Simulation summary

Calculations on GaS in P-3m1 with HSE06+D3 (remark: doubtful: the result may have an error that comes from the set-up or the analysis) yield a VRH shear modulus G of 18.39 GPa, a VRH Young's modulus of 40.79 GPa, a C11 of 113.1 GPa, a C12 of 23.84 GPa, a C13 of -5.73 GPa and a C33 of 8.23 GPa.
Calculations on Ge1 Li2 Te4 Zn1 in I-42m with SevenNet-l3i5 (machine-learned potential) yield a VRH shear modulus G of 10.85 GPa, a VRH Young's modulus of 28.74 GPa, a C11 of 40.33 GPa, a C12 of 26.03 GPa, a C13 of 20.59 GPa and a C33 of 32.95 GPa.